Simulation summary

Q: What does r2SCAN give for a boron interstitial (B_i) in baddeleyite-type HfO2 (net spin moment: 1 μB for charge 0, 0 μB for charge -1) (remark: one charge is never the lowest (negative U); one vibration describes it poorly; such barriers missed their lab check, and real ones can be far lower)?
A: The classical capture barrier from the configuration-coordinate curves (electron capture at charge 0) is 0.13 eV and the Marcus capture barrier (electron capture at charge 0) is 0.07 eV.

Task: estimate the r2SCAN result for the magnesium–vacancy complex (Mg_Si–Va_C) in 4H-SiC (on the hexagonal site of C and the quasi-cubic site of Si, magnetic moment 1 μB at charge -1 and 0 μB at charge -2, metastable configuration at charge -1) (remark: such barriers missed their lab check, and real ones can be far lower).
Answer: classical capture barrier from the configuration-coordinate curves (electron capture at charge -1) 0.05 eV and Marcus capture barrier (electron capture at charge -1) 0.05 eV